Crystal, Space group, Case, Functional, Remark, Result
α-molybdic oxide, No. 62, "point defect Se_O, Wyckoff 4c, CN = 1 (Mo), d_avg = 1.67 Å", HSE06, -, "nearest-neighbour Se–O distance, charge state +6 1.67 Å; off-centre displacement of the Se atom at charge +6 1.23 Å; nearest-neighbour Se–O distance, charge state +4 1.77 Å; off-centre displacement of the Se atom at charge +4 0.66 Å; nearest-neighbour Se–O distance, charge state +3 1.78 Å; off-centre displacement of the Se atom at charge +3 0.67 Å"
a-InGaZnO (In:Ga:Zn = 3:1:1), -, "O vacancy with one H 2.2 Å away (charge 0; as H on metal; the missing O was bonded to 2 In and 1 Ga; the metals nearest to the vacant site are In at 1.7 Å, Ga at 1.9 Å, In at 2.9 Å, Zn at 3.2 Å and In at 3.4 Å)", HSE06, not checked against measurements; a learned potential made the glass; it may ionize in a larger cell, energy relative to the average of the states with one more and one fewer electron (positive means this form is never stable) 1.04 eV